Task: estimate the GGA-PBEsol result for Sr4Ir4AlSnSi2 (space group I4mm, tetragonal).
Answer: near-Fermi-level density of states (DOS, window half-width ≈ 0.4 eV) 0.515 states/eV per atom, isotropic shear modulus μ (Hill approximation) 39.20 GPa, aggregate Young's modulus Y (VRH) 94.22 GPa, highest zone-center phonon frequency of the computed cell 366.3 cm^-1, E_mix (ref. Sr2Ir2AlSi and Sr2Ir2SnSi, both P4mm) 1.914 meV/atom and ν_H 0.202

Q: What does HSE give for Ba8NiPt3 (space group R-3m, rhombohedral)?
A: The near-Fermi-level density of states (DOS, window half-width ≈ 0.4 eV) is 0.529 states/eV per atom and the E_mix (ref. Ba2Pt and Ba2Ni, both R-3m) is 1.426 meV/atom.

Q: What does vdW-DF give for TaOsRh2 (space group C2/m)?
A: The near-Fermi-level density of states (DOS, window half-width ≈ 0.4 eV) is 0.703 states/eV per atom.

Task: estimate the GGA-PBEsol result for Sc3Zr2TiCo6 (space group Cmmm).
Answer: near-Fermi-level density of states (DOS, window half-width ≈ 0.4 eV) 0.777 states/eV per atom, spin polarization P close to the Fermi level 6.57 %, isotropic shear modulus μ (Hill approximation) 59.42 GPa, aggregate Young's modulus Y (VRH) 155.7 GPa, highest zone-center phonon frequency of the computed cell 292.9 cm^-1 and largest local spin magnetic moment μ_spin 0.636 μ_B

Task: estimate the GGA-PBEsol result for ScRhCuSi2 (space group F222).
Answer: near-Fermi-level density of states (DOS, window half-width ≈ 0.4 eV) 0.573 states/eV per atom

Q: What does r²SCAN give for ZrCuGaSn (space group P-1, triclinic)?
A: The near-Fermi-level density of states (DOS, window half-width ≈ 0.4 eV) is 0.337 states/eV per atom and the highest zone-center phonon frequency of the computed cell is 243.6 cm^-1.

Q: What does HSE give for C16 Zr2Fe?
A: The near-Fermi-level density of states (DOS, window half-width ≈ 0.4 eV) is 0.681 states/eV per atom and the highest zone-center phonon frequency of the computed cell is 268.1 cm^-1.

Task: estimate the r²SCAN result for Ti5TaN6 (space group P-3m1).
Answer: near-Fermi-level density of states (DOS, window half-width ≈ 0.4 eV) 0.424 states/eV per atom

Task: estimate the vdW-DF-C09 result for Ti4FeZn (space group P4/mmm, tetragonal).
Answer: near-Fermi-level density of states (DOS, window half-width ≈ 0.4 eV) 0.818 states/eV per atom

Q: What does r²SCAN+SOC give for HfVPt2 (space group Imma)?
A: The near-Fermi-level density of states (DOS, window half-width ≈ 0.4 eV) is 0.738 states/eV per atom.

Task: estimate the LDA result for MgCuPtZn3 (space group Amm2).
Answer: near-Fermi-level density of states (DOS, window half-width ≈ 0.4 eV) 0.347 states/eV per atom

Q: What does vdW-DF-cx give for Ti4Nb4SeS3 (space group I4mm)?
A: The near-Fermi-level density of states (DOS, window half-width ≈ 0.4 eV) is 0.651 states/eV per atom.

Task: estimate the HSE result for Mg2Pd2Al (space group C2/m).
Answer: near-Fermi-level density of states (DOS, window half-width ≈ 0.4 eV) 0.302 states/eV per atom

Task: estimate the r²SCAN result for Ti6Al2InN3 (space group C2/m, monoclinic).
Answer: near-Fermi-level density of states (DOS, window half-width ≈ 0.4 eV) 0.488 states/eV per atom, highest zone-center phonon frequency of the computed cell 614.9 cm^-1 and E_mix (ref. Ti2InN and Ti2AlN, both R-3m) 4.738 meV/atom

Q: What does r²SCAN+rVV10 give for PtNiCuAl2 (space group Cm, monoclinic)?
A: The near-Fermi-level density of states (DOS, window half-width ≈ 0.4 eV) is 0.434 states/eV per atom.

Task: estimate the r²SCAN+rVV10 result for ordered GeS1.5Te0.5 (space group Pmn21, orthorhombic) (on the lattice of Sn2S3Te).
Answer: near-Fermi-level density of states (DOS, window half-width ≈ 0.4 eV) 0.281 states/eV per atom